Computed values

Formula & Case & Functional & Remark & Result \\
\hline
isolated system of one neutral lithium atom and one neutral rhenium atom & spin treatment: unrestricted, state: lowest found & scalar-relativistic r²SCAN & - & spin-squared expectation value ⟨S²⟩ at 0.125 Å 2.00; spin-squared expectation value ⟨S²⟩ at 0.15 Å 2.00; spin-squared expectation value ⟨S²⟩ at 0.2 Å 2.00; spin-squared expectation value ⟨S²⟩ at 0.25 Å 2.00; spin-squared expectation value ⟨S²⟩ at 0.3 Å 1.00; spin-squared expectation value ⟨S²⟩ at 0.35 Å 1.00 \\
Ru(CO)₅(ads) → Ru(CO)₄(ads) + CO(ads) on RuAl(100) with Al termination & - & RPBE//rev-vdW-DF2 & the top lies below the separated reactants or products & forward activation barrier from the adsorbed reactant -0.24 eV; apparent activation energy relative to the gas-phase reactant -0.65 eV \\